First-principles data

hexagonal CaAlGe (space group P-6m2) by PBEsol -> formation energy from the elements -0.47 eV per atom
orthorhombic NaAuTe (space group Pnma) by r2SCAN+rVV10 -> formation energy from the elements -0.56 eV per atom
rhombohedral Ba2LaSbO6 (space group R-3) by PBEsol -> formation energy from the elements -2.69 eV per atom
rhombohedral NaGaOSe (space group R3m) by r2SCAN -> formation energy from the elements -1.54 eV per atom
cubic rubidium aluminate (RbAlO2) (space group Fd-3m) by r2SCAN -> formation energy from the elements -2.75 eV per atom
KBi(IO3)4 (space group Cc) by r2SCAN+rVV10 -> formation energy from the elements -0.72 eV per atom
tetragonal K2TiOF4 (space group P4mm) by HSE06 -> formation energy from the elements -3.23 eV per atom
cubic LiAgRa2F6 (space group Fm-3m) by r2SCAN+rVV10 -> formation energy from the elements -3.28 eV per atom